First-principles data

We ran r2SCAN meta-GGA on an O atom (bonded to 2 In and 2 Zn; 3.25 Å from the defect) at an O vacancy (charge 0; the missing O was bonded to 2 In and 2 Zn; nearest metals Zn at 1.6 Å, In at 2.0 Å, Zn at 2.2 Å, In at 2.6 Å and Zn at 2.7 Å) in amorphous oxide of In and Zn in the atomic ratio 1:3 (remark: such values missed their lab check; a learned potential made the glass; it may ionize in a larger cell) and found that its quadrupole coupling C_Q of ¹⁷O is 3.16 MHz and its field-gradient asymmetry η is 0.66.

We ran LAK on r2SCAN geometries on an O atom (bonded to 4 In at 2.13 to 2.44 Å) in a-InGaZnO (In:Ga:Zn = 10:1:1) (defect-free, quenched sample 1) (remark: such values missed their lab check; a learned potential made the glass) and found that its quadrupole coupling C_Q of ¹⁷O is 1.62 MHz.

We ran LAK ΔSCF on r2SCAN geometries on an O atom (neighbours Ga at 1.85 Å (which has 4 O), In at 2.12 Å (5 O), In at 2.15 Å (5 O); 3.63 Å from the defect) at an O vacancy holding two H (charge 0; as two H on metals; the missing O was bonded to 3 In and 1 Ga; nearest metals Ga at 1.7 Å, In at 2.1 Å, In at 2.3 Å, In at 2.6 Å and Zn at 3.4 Å) in amorphous InGaZnO4 (remark: not checked against measurements; a learned potential made the glass) and found that its core-level O 1s binding-energy shift (relative to its element's mean in the defect-free film) is -0.10 eV.

When gaseous B(CF3)2 (name: bis(trifluoromethyl)boron) is calculated with PBE0-D3(BJ)//ωB97X-D3(BJ) (remark: not checked against measurements), the vertical ionization energy is 10.53 eV, the adiabatic ionization energy (the cation is rearranged) is 5.82 eV and the vertical electron affinity is 1.76 eV.

We ran HSE06 (partly with r2SCAN force constants) + T-matrix and Boltzmann transport on the point defect Na_Ga in alpha-Ga2O3 (charge -2, no free-carrier scattering, averaged over directions) (remark: the same calculation in r2SCAN missed its lab check on dopants that give free carriers; the defect's scattering is probably a little low) and found that its lattice thermal conductivity at 300 K (1e17 defects/cm³) is 14.7 W/(m K), its lattice thermal conductivity at 300 K (1e18 defects/cm³) is 14.7 W/(m K), its lattice thermal conductivity at 300 K (1e19 defects/cm³) is 14.6 W/(m K), its lattice thermal conductivity at 300 K (1e20 defects/cm³) is 13.7 W/(m K) and its lattice thermal conductivity at 300 K (1e21 defects/cm³) is 9.68 W/(m K).

We ran HSE06 on r2SCAN geometries on a Zn atom (bonded to 5 O at 2.05 to 2.22 Å) in a-InGaZnO (In:Ga:Zn = 4:2:3) (defect-free, quenched sample 2) (remark: such values missed their lab check; a learned potential made the glass; the sign means little, as η is near 1) and found that its quadrupole coupling C_Q of ⁶⁷Zn is -9.7 MHz.

We ran RPBE on rescaled r2SCAN geometries on I trapped at a vacancy in Cu in Fm-3m (remark: not checked against measurements; the small cell strains the interstitial, raising its energy) and found that its log10 of the vacancies per host atom needed to trap half of the I (100 °C) is -49.8, its log10 of the vacancies per host atom needed to trap half of the I (400 °C) is -27.1 and its log10 of the vacancies per host atom needed to trap half of the I (800 °C) is -16.5.

We ran r2SCAN ΔSCF on r2SCAN+rVV10 geometries on an O atom (bonded to H and C; donating an H bond to O) of intact adsorbed EtCOOH on a-Al2O3 with OH coverage of 7.2 nm⁻² (coverage 0.90 per nm²) (remark: one small patch, and a learned potential made the glass; the surface is metastable, as it has a lower form) and found that its core-level O 1s binding energy (from the vacuum level of the adsorbate-free surface, calibrated to one measured line) is 539.06 eV, its core-level O 1s binding-energy shift (relative to the substrate's own line) is 3.03 eV, its initial-state part of the O 1s shift (relative to the substrate's own line) is 2.29 eV and its final-state (screening) part of the O 1s shift (relative to the substrate's own line) is 0.74 eV.

When interstitial H in amorphous In-Ga-Zn oxide (In:Ga:Zn = 2:1:3) (162-atom sample no. 6, Fermi level at the conduction band minimum, against ½H2) is calculated with HSE06 hybrid DFT (remark: a learned potential made the glass; not checked against measurements), the formation energy at the most stable site (charge +1) is -1.40 eV and the formation energy at the most stable site (charge -1, counting only the hydride at -1) is 0.96 eV.

When defect complex V_O + 2 F near the heterointerface of an amorphous Al2O3 film on amorphous SiO2 (0.6 Å into the amorphous Al2O3 from interface 1) is calculated with r2SCAN meta-GGA (remark: one site in one model; shallow levels aren't counted), the stable charge across the gap of amorphous Al2O3 is 0.00 e.

We ran r2SCAN meta-GGA on the Sn_Hf-N_i associate in monoclinic HfO2 in P21/c, #14 (charge +3, C1 symmetry, local vibrational mode: the 2nd highest of 2) (remark: the structure may be metastable in r2SCAN; may lie within the host's longitudinal optical band) and found that its share of the mode's kinetic energy (on the defect's N) is 0.55, its share of the mode's kinetic energy (on an O 1.39 Å from the defect's N) is 0.20, its share of the mode's kinetic energy (on an O 1.43 Å from the defect's N, the higher in share of 2 such) is 0.05 and its share of the mode's kinetic energy (on an O 1.43 Å from the defect's N, the lower in share of 2 such) is 0.04.

When the reaction Si-O + H2O → Si-OH + H-O of one molecule with one Si-O bond in borophosphosilicate glass (BPSG) with 3 B and 2 P atoms per 14 Si atoms (Si28B6P4O75 cell) (at one 1.62 Å bond picked for a low transition state, with the attacked Si bonded to 4 O, and the leaving O to 2 Si at an angle of 133° to the bond) is calculated with r2SCAN+rVV10 (remark: the glass is a bond-switching model), the zero-point correction to the energy of the molecule beside the bond before it reacts (relative to the free gas and the empty glass) is 0.12 eV, the zero-point correction to the transition-state energy (relative to the free gas and the empty glass) is -0.01 eV and the zero-point correction to the reaction energy (from the free gas and the empty glass) is 0.10 eV.

When the point defect O_i in Pd2Si in P-62m, #189 (another low site, O next to 2 Si, 1.75 Å from the nearest ideal Si site) is calculated with r2SCAN meta-GGA (remark: rough, from a coarse k-mesh), the relaxation volume is 11.3 Å³.

We ran transition-state theory on RPBE//r2SCAN+rVV10 on the reaction O-H* + HfCl4 → O-HfCl3* + HCl (first ligand exchange) on Si0.5Ge0.5(100), with OH on each dimer's Si and H on its Ge, on alternate sides of the row (1.22 nm² cell) (remark: r2SCAN+rVV10 missed its lab check on barriers; one random arrangement of the alloy) and found that its log10 of the rate of crossing the barrier in s⁻¹ (from the gas at 1 Torr, per free site, 300 °C) is -5.0 and its log10 of the rate of crossing the barrier in s⁻¹ (from the gas at 1 Torr, per free site, 400 °C) is -4.1.

We ran DD-r2SCAN on the point defect Mn_i in Si (net spin 4 μB at charge +1 and 3 μB at charge 0) and found that its transition level above valence band (+1/0) is 0.82 eV and its transition level below conduction band (+1/0) is 0.33 eV. In the lab, Si (Fd-3m) shows a defect level above the valence band of 0.75 eV (for Mn, donor (0/+), interstitial) and a defect level below the conduction band of 0.43 eV (for Mn, donor, interstitial Mn).

When gaseous WI6⁻ (doublet, anion of: tungsten hexaiodide) is calculated with ωB97X-D3(BJ), the W-I distance (center to ligand) is 2.664 Å, the smallest I-W-I angle is 90 degrees and the largest I-W-I angle is 180 degrees.